Calculated properties

* trigonal PdPtSbBi in #156, (11-20) slab, d_slab = 8.4 Å: DFT (PBEsol) work function Φ 4.38 eV
* monoclinic VMo2S4Se2 in #8, atomically thin sheet, 1L nanosheet: PBE+D3(BJ) ΔHf -0.77 eV per atom
* wurtzite cadmium selenide in #186, (10-10) slab, d_slab = 7.4 Å: HSE06@PBE theoretical lowest direct band-gap energy E_dir 2.118 eV; vs observed: bulk CdSe (wurtzite, P63mc): band gap = 1.73 eV (at Γ)
* NbSe4 in P4/mcc: PET-MAD-S 1.6 (machine-learned potential) V/N 23.0 Å^3/atom
* wurtzite ZnO in P63mc, (10-10) surface, 11.4 Å film: DFT (PBE) mean NN distance 1.947 angstrom, film thickness (nucleus to nucleus) 9.485 angstrom, shortest interatomic distance d_min 1.870 angstrom
* Ir (iridium), Pt on a lattice site (Pt_Ir), 1 out of 27: DFT (PBE) near-Fermi-level density of states (DOS, window half-width ≈ 0.4 eV) 0.886 states/eV per atom
* orthorhombic WVSi4 in #65, (010) slab, d_slab = 7.8 Å: DFT (PBEsol) work function Φ 4.35 eV
* orthorhombic Cr3B4 in #71, (100) slab, d_slab = 7.3 Å: r2SCAN+rVV10 (remark: doubtful) work function Φ 4.80 eV; vs observed: Cr3B4 (Immm): work function = 3.12 eV (extrapolated to 0 K from linear high-temperature dependence)
* rhombohedral Sn2CGe in #160, (11-20) slab, d_slab = 4.0 Å: DFT (PBEsol) EA 4.00 eV
* BaPbHf2O6 in Pmm2, neutral Hf vacancy, 30-atom cell: DFT (PBEsol) total spin moment ms of the cell 1.924 Bohr magnetons, maximum local spin moment 0.503 Bohr magnetons
* monoclinic Al3GaScYN6 in #5: DFT (PBE) (remark: doubtful) me* 0.47 mₑ
* HfZrO4 in Pmmn, (010) surface, 5.4 Å film: HSE06@PBE VBM depth below vacuum 6.07 eV